Simulation summary

With GGA-PBE, we obtain for Rb₂FeF₆ [I4/mmm] a max. atomic moment of 1.59 μ_B, a J_s of 0.14 T and an energy of the lowest non-ferromagnetic order relative to the ferromagnetic state of 0.0 meV per magnetic atom.
With r2SCAN+U+rVV10, we obtain for Rb2TiVCl6 [P-3m1] a max. atomic moment of 2.45 μ_B, a J_s of 0.00 T and an energy of the lowest non-ferromagnetic order relative to the ferromagnetic state of -1 meV per magnetic atom.
With r²SCAN, we obtain for infinite-layer SrCuO₂ [P4/mmm] a max. atomic moment of 0.46 μ_B, a J_s of 0.00 T and an energy of the lowest non-ferromagnetic order relative to the ferromagnetic state of -30 meV per magnetic atom.
Calculations on Na4Gd2O5 [I4/mmm] with r²SCAN yield a max. atomic moment of 6.83 μ_B, a J_s of 0.00 T and an energy of the lowest non-ferromagnetic order relative to the ferromagnetic state of -1 meV per magnetic atom.
Calculations on La2NiRuO6 [P21/c] with r²SCAN yield a max. atomic moment of 1.57 μ_B.
With r2SCAN+U, we obtain for Co₂V₃O₈ [R3̄] a max. atomic moment of 2.47 μ_B, a J_s of 0.25 T and an energy of the lowest non-ferromagnetic order relative to the ferromagnetic state of -29 meV per magnetic atom.
Calculations on Cs7Co2Cl6F5 [P4/mmm] with r²SCAN yield a max. atomic moment of 2.59 μ_B, a J_s of 0.00 T and an energy of the lowest non-ferromagnetic order relative to the ferromagnetic state of -42.8 meV per magnetic atom.
Calculations on V2PO4F [Cc] with r²SCAN yield a max. atomic moment of 2.13 μ_B, a J_s of 0.00 T and an energy of the lowest non-ferromagnetic order relative to the ferromagnetic state of -177.1 meV per magnetic atom.
With r²SCAN, we obtain for EuYbAg2Sb2 [P3m1] a max. atomic moment of 6.90 μ_B, a J_s of 0.53 T, an absolute spin polarisation at the Fermi level of 58 % and an energy of the lowest non-ferromagnetic order relative to the ferromagnetic state of 1 meV per magnetic atom.
With r²SCAN, we obtain for Ce₄Ni₃Pt [Pmm2] a max. atomic moment of 0.89 μ_B, a J_s of 0.28 T, an absolute spin polarisation at the Fermi level of 57 % and an energy of the lowest non-ferromagnetic order relative to the ferromagnetic state of 9 meV per magnetic atom.
Calculations on KRh₃O₆ [P3̄1m] with r²SCAN (remark: the magnetic order is undecided) yield a max. atomic moment of 0.16 μ_B, a J_s of 0.06 T, an absolute spin polarisation at the Fermi level of 54 % and an energy of the lowest non-ferromagnetic order relative to the ferromagnetic state of 2 meV per magnetic atom.
Calculations on TlCu₂O₂ [Imma] with r²SCAN yield a max. atomic moment of 0.58 μ_B, a J_s of 0.00 T and an energy of the lowest non-ferromagnetic order relative to the ferromagnetic state of -6 meV per magnetic atom.